1. bare Mo(110), Mo atom (in Cl4Mo; bonded to 4 Cl, and to 3 Mo of the surface) of the adsorbed product of the step MoCl5 → MoCl4* + Cl*, coverage 0.89 per nm²: PBEsol ΔSCF on r2SCAN+rVV10 geometries (remark: its lab check passed, but had no case like this; the product may have lower forms; less sure for a transition metal in a compound) binding energy E$_{b}$ of the molybdenum 3d5/2 level with respect to the Fermi energy after calibration to one experimental line 227.82 eV, molybdenum 3d5/2 core-electron binding energy shift (ΔCEBE) from the same level in the substrate -0.08 eV